Computed values

At the DFT-PBEsol level, matlockite-type SrFBr in P4/nmm shows a cell volume per atom of 21.3 Å^3/atom.
At the DFT (LDA) level, Sc2B in P-3m1 shows a softest optical mode frequency at q = 0 (negative if unstable) of 186.8 1/cm.
According to DFT-r2SCAN, AuAlS2 in I4/mcm (on the lattice of InAlS2) (remark: without LO-TO splitting) has a highest phonon wavenumber at q = 0 (without LO–TO splitting) of 478 1/cm.
According to HSEsol, Ga7P2As3Sb2 in R3m, No. 160 has a calculated lowest direct bandgap of 0.259 eV.
At the GLLB-SC level, ScAuGe in F-43m (+1.6% uniaxial strain along [111], other dimensions held) shows a calculated E_gap of 0.18 eV.
At the DFT-PBEsol level, Rh3Sb in I4/mmm shows a C13 of 193.9 GPa, a C33 of 327.8 GPa, a C44 of 99.55 GPa, an orientationally averaged unscreened plasma frequency of 4.623 eV, a ħω_p,ab of 4.569 eV and a ħω_p,c of 4.730 eV.
At the DFT-r2SCAN level, intermetallic W2TaMo3 in P4mm, No. 99 shows an average DOS within approximately ±0.2 eV of the Fermi level of 0.463 states/eV per atom, an orientationally averaged unscreened plasma frequency of 6.991 eV, a ħω_p,ab of 7.099 eV, a ħω_p,c of 6.771 eV, an orientationally averaged ρλ figure of merit of 8.827 10⁻¹⁶ Ω m² and an in-plane ρ0 × λ (⊥ c) of 8.751 10⁻¹⁶ Ω m².
According to DFT-HSE06, Cd4HgSSe4 in R3m, No. 160 has a softest optical mode frequency at q = 0 (negative if unstable) of 22.26 1/cm.
At the DFT-PBEsol level, AlGaSe5 (aluminum gallium selenide) in I-4, No. 82 shows a cell volume per atom of 23.8 Å^3/atom.
According to rMS-RPBEl, intermetallic ZrPtPdZn in F-43m, No. 216 has an average DOS within approximately ±0.2 eV of the Fermi level of 0.551 states/eV per atom and an average electron speed at the Fermi level of 5.325 10⁵ m/s.
At the SevenNet-l3i5 (machine-learned potential) level, intermetallic MnFeInGa in Pmmm, No. 47 (-3% (010) biaxial strain) (remark: doubtful: it relaxed to a cell whose proportions differ from the given one's by over 8%) shows a softest optical mode frequency at q = 0 (negative if unstable) of 82.29 1/cm.
At the OFR2 level, Sc6In2GaS3 in C2/m shows an average DOS within approximately ±0.4 eV of the Fermi level of 0.471 states/eV per atom and an enthalpy of mixing ΔH_mix from the R-3m end members Sc2InS and Sc2GaS of 18.34 meV atom⁻¹.
According to r²SCAN+D3(BJ), Sb3AsO2S4 in Cm, No. 8 (remark: doubtful: the cell and its end members may not have kept one structure) has an enthalpy of mixing ΔH_mix from the Cmc21 end members As2OS2 and Sb2OS2 of 13.84 meV atom⁻¹.
According to LAK, Cs2SnCl4I2 in I4/mmm, No. 139 has a cell volume per atom of 36.1 Å^3/atom.
At the r²SCAN+D3(BJ) level, ScV3O4Br4 in Fmm2, No. 42 shows a cell volume per atom of 18.5 Å^3/atom.
At the HSE12 level, Pb4Sn2S2TeSe3 in C2, No. 5 (remark: doubtful) shows a directional harmonic mean hole mass ⟨1/mh*⟩⁻¹ of 0.123 m₀.